DFT results

DFT (LDA) run on monoclinic AsMgPSi(010) surface in Cc, 4.1 Å film finished: electron affinity χ = 4.44 eV
DFT-r2SCAN run on I2Se2Zr, tellurium-on-selenium substitution (site 1 of 2) in a sheet, 1 in 12 (remark: doubtful) finished: electron affinity χ = 4.44 eV
DFT (LDA) run on As2SeTe2, neutral tellurium on the selenium site in a sheet, 60-atom cell finished: electron affinity χ = 4.25 eV
DFT-PBEsol run on trigonal HgSTe3Zn3(11-20) surface in P3m1, 6.4 Å film finished: electron affinity χ = 3.72 eV
DFT-PBEsol run on GaInSeTe, ultrathin sheet (remark: doubtful) finished: electron affinity χ = 4.77 eV
DFT (LDA) run on Na3Ba3As2Bi, (10-10) film, about 7 Å thick (on the ordered crystal's own axes), with Sr for the outermost Ba finished: electron affinity χ = 2.82 eV
DFT-PBEsol run on orthorhombic Bi2F2OS(110) surface in Pmc21, 6.9 Å film finished: electron affinity χ = 3.99 eV
DFT-r2SCAN run on Hf3S8Zr, tellurium-on-sulfur substitution (next to 2 Hf and 1 Zr) in a sheet, 1 in 24 finished: electron affinity χ = 5.13 eV
HISS+SOC run on monoclinic Mg2S4SeZn3(010) surface in Cm, 7.8 Å film finished: electron affinity χ = 2.96 eV
vdW-DF2 run on KZrF5 in Immm, (001) surface, 13.7 Å film finished: electron affinity χ = 3.77 eV
DFT-PBEsol run on TlSe-type TlInTe2 in I4/mcm, (101) surface, 8.1 Å film finished: electron affinity χ = 3.98 eV
BEEF-vdW run on ferberite (iron(II) tungstate), (001) slab, 4.9 Å film finished: electron affinity χ = 5.41 eV
DFT-r2SCAN run on monoclinic Ca2LaO6Ta(010) surface in C2/m, 5.9 Å film finished: electron affinity χ = 2.14 eV
DFT-r2SCAN run on SrAl2Te4, (100) film, about 12 Å thick (on the ordered crystal's own axes) finished: electron affinity χ = 3.61 eV
DFT-HSE06 run on AsS2, neutral vacant sulfur site (next to 1 S) in a sheet, 30-atom cell finished: electron affinity χ = 3.53 eV
DFT-PBEsol run on orthorhombic CuLaS2(100) surface in Pnma, 14.3 Å film finished: electron affinity χ = 3.38 eV
DFT-PBEsol run on tetragonal PbS5Sr4(110) surface in I4/m, 20.0 Å film finished: electron affinity χ = 1.72 eV
DFT-HSE06 run on rhombohedral BiCl6Li2Rb(11-20) surface in R-3, 9.9 Å film finished: electron affinity χ = 3.28 eV
HISS run on hexagonal CsS2Sc(11-20) surface in P63/mmc, 9.6 Å film finished: electron affinity χ = 1.45 eV
DFT-r2SCAN run on InMnF3 in Ama2, (100) surface, 8.1 Å film (remark: not the ground state) finished: electron affinity χ = 2.82 eV
HSE12s run on CdZn3S3Te in Cm, (010) surface, 4.0 Å film finished: electron affinity χ = 2.91 eV
r2SCAN+D3(BJ) run on orthorhombic BiSbSe3 in Pmn21, ultrathin sheet, 3 layers (remark: doubtful) finished: electron affinity χ = 4.07 eV
SOGGA run on monoclinic F2MnS6 in C2/m, ultrathin sheet, 2 layers (remark: not the ground state) finished: electron affinity χ = 4.00 eV
vdW-DF-C09 run on rhombohedral Cd4O5Zn(11-20) surface in R3m, 3.5 Å film finished: electron affinity χ = 4.04 eV